{"formula": "amorphous SiOCN (hydrogen content 11 at.%, cell composition Si40O40N18C10H14)", "case": "one N2 molecule, guest in the most stable position of one cell, its centre 3.18 Å from the nearest atom of the empty glass, nearest guest–host pair N–H at 2.84 Å", "xc": "r²SCAN+rVV10", "remark": "not checked against measurements; the glass is a bond-switching model; for the intact gas, which may also react with the glass", "incorporation energy relative to the isolated gas species (negative if bound) [eV]": -0.33, "ZPE term in the dissolution energy [eV]": 0.02}
{"formula": "Si3N4 in non-crystalline form", "case": "one He atom, guest in the most stable position of one cell, its centre 2.61 Å from the nearest atom of the empty glass, nearest guest–host pair He–N at 2.63 Å", "xc": "PBE0-D3(BJ) on r²SCAN+rVV10 geometries", "remark": "not checked against measurements; a learned potential made the glass", "incorporation energy relative to the isolated gas species (negative if bound) [eV]": 0.10}
{"formula": "amorphous CaMgSi2O6 with one added Cu atom", "case": "q = +1, EF = Eg/2 above the VBM, average of the lowest-energy sites of all cells", "xc": "HSE06 on r²SCAN geometries", "remark": "not checked against measurements; a learned potential made the glass", "incorporation energy relative to an isolated Cu atom [eV]": -2.47}
{"formula": "titanium silicide (TiSi2)", "sg": "Fddd", "case": "tungsten in an interstitial position", "xc": "r2SCAN", "remark": "not checked against measurements; it pushes an atom of Ti off its site", "solution energy of W relative to bulk W [eV]": 3.10}
{"formula": "NiSi", "sg": "Pnma", "case": "S trapped at a vacancy of Si, S next to 6 Ni and 2 Si, including the vacancy's formation, S taken from S2 gas, removed Si referred to the pure element", "xc": "PBEsol on rescaled r²SCAN geometries", "remark": "not checked against measurements", "energy of solution ΔE_sol (ZPE not included) [eV]": 0.31, "dissolution energy with r2SCAN zero-point correction [eV]": 0.34}
{"formula": "tungsten silicide (WSi2)", "sg": "I4/mmm", "case": "substitutional cobalt on the tungsten site, rich limits from the elemental reference phases or the onset of spontaneous vacancy formation, neglecting secondary compound phases", "xc": "r2SCAN", "remark": "not checked against measurements; may not be converged with the cell's size; the lone guest isn't fully relaxed", "E_sol(Co), W-rich, μ_Co = E_bulk(Co) [eV]": 1.70, "E_sol(Co), Si-rich, μ_Co = E_bulk(Co) [eV]": 0.76}
{"formula": "molybdenum nitride (Mo2N)", "sg": "I4_1/amd", "case": "substitutional manganese on the molybdenum site, rich limits from the elemental reference phases or the onset of spontaneous vacancy formation, neglecting secondary compound phases", "xc": "r2SCAN", "remark": "not checked against measurements; the host's order may not be its lowest; the perfect host can distort, which makes this less sure; may not be converged with the cell's size", "E_sol(Mn), Mo-rich, μ_Mn = E_bulk(Mn) [eV]": -0.93, "E_sol(Mn), N-rich, μ_Mn = E_bulk(Mn) [eV]": -0.95}
{"formula": "a-SiO2 after densification", "case": "one CO2 molecule, guest in the most stable position of one cell, its centre 2.53 Å from the nearest atom of the empty glass, nearest guest–host pair C–O at 2.66 Å", "xc": "r²SCAN on r²SCAN+rVV10 geometries", "remark": "not checked against measurements; the glass is a bond-switching model", "incorporation energy relative to the isolated gas species (negative if bound) [eV]": 0.17}
{"formula": "an extra Y atom in hydrogenated amorphous silicon nitride (SiN:H) with 20% H", "case": "charge +1, Fermi level at mid-gap, mean over cells' lowest sites", "xc": "DD-PBE0 on r²SCAN geometries", "remark": "not checked against measurements; the glass is a bond-switching model", "incorporation energy relative to an isolated Y atom [eV]": -6.20}
{"formula": "Rh", "sg": "Fm-3m", "case": "bromine in an interstitial position, energetically preferred site, Br with 6 neighboring Rh, referenced to Br2 gas", "xc": "r2SCAN", "remark": "not checked against measurements; the small cell strains the interstitial, raising its energy", "energy of solution ΔE_sol (ZPE not included) [eV]": 7.04, "heat of solution with zero-point correction [eV]": 7.08}
{"formula": "amorphous HfO2", "case": "one H2O molecule, at one cell's lowest site, centred 2.1 Å from the nearest atom of the undisturbed glass, closest contact H to O 1.33 Å", "xc": "r²SCAN on r²SCAN+rVV10 geometries", "remark": "not checked against measurements; a learned potential made the glass; for the intact gas, which may also react with the glass", "incorporation energy relative to the isolated gas species (negative if bound) [eV]": -0.08}
{"formula": "nickel silicide (Ni3Si)", "sg": "Pm-3m", "case": "V_Ni–N complex, N adjacent to 5 Ni, including the cost of creating the vacancy, NH3 as N source with H2 as by-product, elemental reservoir for the removed Ni", "xc": "r2SCAN", "remark": "not checked against measurements", "energy of solution ΔE_sol (ZPE not included) [eV]": 3.67, "heat of solution with zero-point correction [eV]": 3.27}
{"formula": "AuAl2 intermetallic", "sg": "Fm-3m", "case": "carbon in an interstitial position, most favorable C site, 4 Al + 1 Au coordination, μ_C = μ(diamond)", "xc": "r2SCAN", "remark": "not checked against measurements", "energy of solution ΔE_sol (ZPE not included) [eV]": 3.17}
{"formula": "CH2-bridged OSG (SiCOH) with CH2 at 25% of the bridging sites (modeled as Si32C16O48H32)", "case": "one Cl2 molecule, guest in the most stable position of one cell, its centre 2.44 Å from the nearest atom of the empty glass, nearest guest–host pair Cl–H at 2.62 Å", "xc": "r²SCAN+rVV10", "remark": "not checked against measurements; the glass is a bond-switching model; for the intact gas, which may also react with the glass", "incorporation energy relative to the isolated gas species (negative if bound) [eV]": -0.52, "ZPE term in the dissolution energy [eV]": 0.03}
{"formula": "an extra In atom in amorphous Al3O3N", "case": "charge 0, mean over cells' lowest sites", "xc": "PBEsol on r²SCAN geometries", "remark": "not checked against measurements; a learned potential made the glass; charge or spin leaves the guest in some cells; this method may prefer other sites", "solution energy referenced to bulk In [eV]": 2.90, "incorporation energy relative to an isolated In atom [eV]": 0.17}
{"formula": "amorphous W2N with one added Al atom", "case": "initially placed in the largest voids and relaxed, averaged over sites", "xc": "PBEsol on r²SCAN geometries", "remark": "not checked against measurements; a learned potential made the glass; the glass settled further at some sites", "solution energy referenced to bulk Al [eV]": -0.29}
{"formula": "Al2O3 in non-crystalline form", "case": "one Kr atom, guest in the most stable position of one cell, its centre 0.66 Å from the nearest atom of the empty glass, nearest guest–host pair Kr–O at 2.94 Å", "xc": "rev-vdW-DF2 on r²SCAN+rVV10 geometries", "remark": "not checked against measurements; a learned potential made the glass; bonds of the glass change", "incorporation energy relative to the isolated gas species (negative if bound) [eV]": 2.40}
{"formula": "Mo", "sg": "Im-3m", "case": "one carbon atom captured by a single vacancy, C with 5 neighboring Mo, incl. vacancy formation, μ_C from diamond", "xc": "r2SCAN", "remark": "not checked against measurements", "energy of solution ΔE_sol (ZPE not included) [eV]": 2.86}
{"formula": "carbon-doped oxide (SiCOH) with one CH3 per Si (amorphous Si22C22O33H66 model)", "case": "one triplet O2 molecule, guest in the most stable position of one cell, its centre 2.71 Å from the nearest atom of the empty glass, nearest guest–host pair O–H at 2.53 Å", "xc": "rev-vdW-DF2 on r²SCAN+rVV10 geometries", "remark": "not checked against measurements; the glass is a bond-switching model; the search can miss sites where the gas takes an electron or reacts", "incorporation energy relative to the isolated gas species (negative if bound) [eV]": -0.21}
{"formula": "amorphous Al2O3 with one added Rb atom", "case": "q = +1, EF = Eg/2 above the VBM, average of the lowest-energy sites of all cells", "xc": "r²SCAN+rVV10 on r²SCAN geometries", "remark": "not checked against measurements; a learned potential made the glass", "solution energy referenced to bulk Rb [eV]": -1.00, "incorporation energy relative to an isolated Rb atom [eV]": -1.83}
{"formula": "Mo3Al", "sg": "Pm-3n", "case": "interstitial F, most stable site, F taken from HF with release of H2", "xc": "r²SCAN+rVV10 on rescaled r²SCAN geometries", "remark": "not checked against measurements", "energy of solution ΔE_sol (ZPE not included) [eV]": 3.84, "dissolution energy with r2SCAN zero-point correction [eV]": 3.81}
{"formula": "non-crystalline SiC hydrogenated to 42 at.% H (cell formula Si40C44H60)", "case": "one NH3 molecule, lowest-energy interstitial site of one cell, centre 2.28 Å from the nearest pristine host atom, shortest nonbonded contact H···H 1.97 Å", "xc": "PBE0-D3(BJ) on r²SCAN+rVV10 geometries", "remark": "not checked against measurements; the glass is a bond-switching model", "incorporation energy relative to the isolated gas species (negative if bound) [eV]": -0.27}
{"formula": "an extra Ru atom in hydrogenated amorphous silicon carbonitride (SiCN:H) with 39% H", "case": "charge +2, Fermi level at mid-gap, mean over cells' lowest sites", "xc": "HSE06 on r²SCAN geometries", "remark": "not checked against measurements; the glass is a bond-switching model; the glass settled further in some cells", "incorporation energy relative to an isolated Ru atom [eV]": -1.43}
{"formula": "ZrB2", "sg": "P6/mmm", "case": "Ru on Zr's site, rich limits set by the pure elements or spontaneous vacancies, ignoring other compounds", "xc": "RPBE on r²SCAN geometries", "remark": "not checked against measurements; may not be converged with the cell's size", "E_sol(Ru), Zr-rich, μ_Ru = E_bulk(Ru) [eV]": 4.28, "E_sol(Ru), B-rich, μ_Ru = E_bulk(Ru) [eV]": 1.29}